DFT results

1. Ba5Ru2O10 in P63/mmc, no. 194: r2SCAN ΔEf -2.3 eV atom⁻¹